Calculated properties

Q: What does Boltzmann equation in r²SCAN give for ordered In0.5Al0.5N [Pmc21, No. 26]?
A: The max-to-min anisotropy ratio of the phonon thermal conductivity at 300 K from r²SCAN BTE calculations is 1.56, the lowest principal lattice thermal conductivity at 300 K from the phonon Boltzmann equation with r2SCAN force constants is 62.57 W/mK, the mean relative phonon linewidth at 300 K (r2SCAN) is 0.4 % and the κl,avg (300 K, phonon BTE, r2SCAN) is 75.29 W/mK.

Task: estimate the Boltzmann equation in r²SCAN result for sphalerite zinc telluride.
Answer: max-to-min anisotropy ratio of the phonon thermal conductivity at 300 K from r²SCAN BTE calculations 1.00, lowest principal lattice thermal conductivity at 300 K from the phonon Boltzmann equation with r2SCAN force constants 18.97 W/mK, mean relative phonon linewidth at 300 K (r2SCAN) 1.0 % and κl,avg (300 K, phonon BTE, r2SCAN) 18.97 W/mK
Experimentally, it has a thermal conductivity of 0.18 W/(cm K), or 18 W/(m K) (cubic, 300 K).

Task: estimate the Boltzmann equation in r²SCAN result for ordered In0.125Ga0.875N [Cm, No. 8].
Answer: max-to-min anisotropy ratio of the phonon thermal conductivity at 300 K from r²SCAN BTE calculations 1.09, lowest principal lattice thermal conductivity at 300 K from the phonon Boltzmann equation with r2SCAN force constants 90.16 W/mK, mean ratio of phonon line width to phonon frequency at 300 K (DFT-BTE, r2SCAN) 0.20 % and κl,avg (300 K, phonon BTE, r2SCAN) 95.14 W/mK

Task: estimate the Boltzmann equation in r²SCAN result for Ho6NpO12 [R-3, No. 148] (remark: without scattering by spins).
Answer: max-to-min anisotropy ratio of the phonon thermal conductivity at 300 K from r²SCAN BTE calculations 1.25, lowest principal lattice thermal conductivity at 300 K from the phonon Boltzmann equation with r2SCAN force constants 4.45 W/mK, κl,avg (300 K, phonon BTE, r2SCAN) 4.81 W/mK and mean phonon thermal conductivity κph at 300 K and 50 nm grain size calculated with the r2SCAN functional 2.7 W/mK

Q: What does Boltzmann equation in r²SCAN give for FeSi-type ruthenium monosilicide [P213, No. 198]?
A: The max-to-min anisotropy ratio of the phonon thermal conductivity at 300 K from r²SCAN BTE calculations is 1.00, the lowest principal lattice thermal conductivity at 300 K from the phonon Boltzmann equation with r2SCAN force constants is 15.96 W/mK, the mean relative phonon linewidth at 300 K (r2SCAN) is 0.7 % and the κl,avg (300 K, phonon BTE, r2SCAN) is 15.96 W/mK.

Task: estimate the Boltzmann equation in r²SCAN result for Li2EuGeS4 [I-42m, No. 121] (remark: without scattering by spins).
Answer: max-to-min anisotropy ratio of the phonon thermal conductivity at 300 K from r²SCAN BTE calculations 1.10, lowest principal lattice thermal conductivity at 300 K from the phonon Boltzmann equation with r2SCAN force constants 2.31 W/mK and κl,avg (300 K, phonon BTE, r2SCAN) 2.46 W/mK

Task: estimate the Boltzmann equation in r²SCAN+rVV10 result for RbLiMnTe2 [I-4m2, No. 119] (remark: without scattering by spins).
Answer: max-to-min anisotropy ratio of the phonon thermal conductivity at 300 K from r²SCAN BTE calculations 2.21, lowest principal lattice thermal conductivity at 300 K from the phonon Boltzmann equation with r2SCAN force constants 1.00 W/mK and κl,avg (300 K, phonon BTE, r2SCAN) 1.81 W/mK

Task: estimate the Boltzmann equation in r²SCAN result for Cu2SnSe2S [Cmc21, No. 36] (remark: without scattering by electrons).
Answer: max-to-min anisotropy ratio of the phonon thermal conductivity at 300 K from r²SCAN BTE calculations 1.13, lowest principal lattice thermal conductivity at 300 K from the phonon Boltzmann equation with r2SCAN force constants 5.21 W/mK and κl,avg (300 K, phonon BTE, r2SCAN) 5.52 W/mK

Task: estimate the Boltzmann equation in r²SCAN+rVV10 result for SnSbTe3 [P21/m, No. 11] (remark: without scattering by electrons; metallic, and in good metals electrons carry most of the heat; the lattice part leaves out scattering by electrons, so may be too high).
Answer: max-to-min anisotropy ratio of the phonon thermal conductivity at 300 K from r²SCAN BTE calculations 3.65, lowest principal lattice thermal conductivity at 300 K from the phonon Boltzmann equation with r2SCAN force constants 0.61 W/mK and κl,avg (300 K, phonon BTE, r2SCAN) 1.64 W/mK

Task: estimate the Boltzmann equation in r²SCAN result for MgAl2GeN4 [I-42m, No. 121].
Answer: max-to-min anisotropy ratio of the phonon thermal conductivity at 300 K from r²SCAN BTE calculations 1.04, lowest principal lattice thermal conductivity at 300 K from the phonon Boltzmann equation with r2SCAN force constants 90.02 W/mK, mean relative phonon linewidth at 300 K (r2SCAN) 0.3 % and κl,avg (300 K, phonon BTE, r2SCAN) 92.39 W/mK

Task: estimate the Boltzmann equation in r²SCAN+rVV10 result for Cu2FeI4 [I-42m, No. 121] (remark: without scattering by spins).
Answer: max-to-min anisotropy ratio of the phonon thermal conductivity at 300 K from r²SCAN BTE calculations 1.01, lowest principal lattice thermal conductivity at 300 K from the phonon Boltzmann equation with r2SCAN force constants 2.14 W/mK and average lattice thermal conductivity at 300 K (r2SCAN+rVV10) 2.15 W/mK

Q: What does Boltzmann equation in r²SCAN+rVV10 give for AgIn3Sb2Te2 [P-4m2, No. 115] (remark: without scattering by electrons)?
A: The max-to-min anisotropy ratio of the phonon thermal conductivity at 300 K from r²SCAN BTE calculations is 1.61, the lowest principal lattice thermal conductivity at 300 K from the phonon Boltzmann equation with r2SCAN force constants is 1.94 W/mK and the average lattice thermal conductivity at 300 K (r2SCAN+rVV10) is 2.72 W/mK.

Q: What does Boltzmann equation in r²SCAN+rVV10 give for In5SnAs3Te [P1] (remark: without scattering by electrons)?
A: The max-to-min anisotropy ratio of the phonon thermal conductivity at 300 K from r²SCAN BTE calculations is 1.04, the lowest principal lattice thermal conductivity at 300 K from the phonon Boltzmann equation with r2SCAN force constants is 6.33 W/mK and the κl,avg (300 K, phonon BTE, r2SCAN) is 6.45 W/mK.

Task: estimate the Boltzmann equation in r²SCAN result for ScCrVSe4 [Cm, No. 8] (remark: without scattering by spins).
Answer: max-to-min anisotropy ratio of the phonon thermal conductivity at 300 K from r²SCAN BTE calculations 1.66, lowest principal lattice thermal conductivity at 300 K from the phonon Boltzmann equation with r2SCAN force constants 4.49 W/mK and average κL (r2SCAN, 300 K) 5.81 W/mK

Q: What does Boltzmann equation in r²SCAN give for YVO4 [I41/amd]?
A: The max-to-min anisotropy ratio of the phonon thermal conductivity at 300 K from r²SCAN BTE calculations is 1.43, the lowest principal lattice thermal conductivity at 300 K from the phonon Boltzmann equation with r2SCAN force constants is 8.05 W/mK, the mean relative phonon linewidth at 300 K (r2SCAN) is 1.9 % and the κl,avg (300 K, phonon BTE, r2SCAN) is 9.19 W/mK.
In the lab, it shows a thermal conductivity of 7 W/(m K) (single crystal, along a, undoped, approximate literature average).

Q: What does Boltzmann equation in r²SCAN give for BiMnS2Cl [Pnma, No. 62] (remark: without scattering by spins)?
A: The max-to-min anisotropy ratio of the phonon thermal conductivity at 300 K from r²SCAN BTE calculations is 2.21, the lowest principal lattice thermal conductivity at 300 K from the phonon Boltzmann equation with r2SCAN force constants is 0.92 W/mK and the average κL (r2SCAN, 300 K) is 1.39 W/mK.

Task: estimate the Boltzmann equation in r²SCAN result for CuIn2AsTe2 [I-4m2] (remark: without scattering by electrons).
Answer: max-to-min anisotropy ratio of the phonon thermal conductivity at 300 K from r²SCAN BTE calculations 1.45, lowest principal lattice thermal conductivity at 300 K from the phonon Boltzmann equation with r2SCAN force constants 6.70 W/mK and κl,avg (300 K, phonon BTE, r2SCAN) 8.70 W/mK

Q: What does Boltzmann equation in r²SCAN give for FeTi2O5 [Cmcm] (remark: without scattering by spins)?
A: The max-to-min anisotropy ratio of the phonon thermal conductivity at 300 K from r²SCAN BTE calculations is 1.21, the lowest directional κL at 300 K (r2SCAN) is 6.11 W/mK and the κl,avg (300 K, phonon BTE, r2SCAN) is 6.81 W/mK.

Q: What does Boltzmann equation in r²SCAN+rVV10 give for ZnBe3Te4 [P-43m, No. 215]?
A: The max-to-min anisotropy ratio of the phonon thermal conductivity at 300 K from r²SCAN BTE calculations is 1.00, the lowest principal lattice thermal conductivity at 300 K from the phonon Boltzmann equation with r2SCAN force constants is 26.14 W/mK, the mode-averaged phonon linewidth normalized by frequency at 300 K in r2SCAN with van der Waals corrections is 0.4 % and the κl,avg (300 K, phonon BTE, r2SCAN) is 26.14 W/mK.

Task: estimate the Boltzmann equation in r²SCAN result for Cu2HgSnTeS3 [Cm] (remark: without scattering by electrons).
Answer: max-to-min anisotropy ratio of the phonon thermal conductivity at 300 K from r²SCAN BTE calculations 1.46, lowest principal lattice thermal conductivity at 300 K from the phonon Boltzmann equation with r2SCAN force constants 1.20 W/mK and κl,avg (300 K, phonon BTE, r2SCAN) 1.49 W/mK

Q: What does Boltzmann equation in r²SCAN give for Dy6Pt2O [P21/c, No. 14] (remark: without scattering by electrons or spins; metallic, and in good metals electrons carry most of the heat; the lattice part leaves out scattering by electrons, so may be too high)?
A: The max-to-min anisotropy ratio of the phonon thermal conductivity at 300 K from r²SCAN BTE calculations is 1.16, the lowest principal lattice thermal conductivity at 300 K from the phonon Boltzmann equation with r2SCAN force constants is 1.00 W/mK and the average κL (r2SCAN, 300 K) is 1.1 W/mK.

Task: estimate the Boltzmann equation in r²SCAN result for Mg2ScSbO6 [R3].
Answer: max-to-min anisotropy ratio of the phonon thermal conductivity at 300 K from r²SCAN BTE calculations 1.03, lowest principal lattice thermal conductivity at 300 K from the phonon Boltzmann equation with r2SCAN force constants 11.76 W/mK, mean relative phonon linewidth at 300 K (r2SCAN) 1.1 % and κl,avg (300 K, phonon BTE, r2SCAN) 11.99 W/mK

Task: estimate the Boltzmann equation in r²SCAN+rVV10 result for ordered Mg0.5Hg0.5Te [R3m, No. 160].
Answer: max-to-min anisotropy ratio of the phonon thermal conductivity at 300 K from r²SCAN BTE calculations 1.57, lowest principal lattice thermal conductivity at 300 K from the phonon Boltzmann equation with r2SCAN force constants 1.13 W/mK, mode-averaged phonon linewidth normalized by frequency at 300 K in r2SCAN with van der Waals corrections 5.8 % and κl,avg (300 K, phonon BTE, r2SCAN) 1.56 W/mK

Q: What does Boltzmann equation in r²SCAN+rVV10 give for chalcopyrite cadmium silicon diarsenide?
A: The max-to-min anisotropy ratio of the phonon thermal conductivity at 300 K from r²SCAN BTE calculations is 1.12, the lowest principal lattice thermal conductivity at 300 K from the phonon Boltzmann equation with r2SCAN force constants is 6.88 W/mK, the mode-averaged phonon linewidth normalized by frequency at 300 K in r2SCAN with van der Waals corrections is 1.0 % and the κl,avg (300 K, phonon BTE, r2SCAN) is 7.42 W/mK.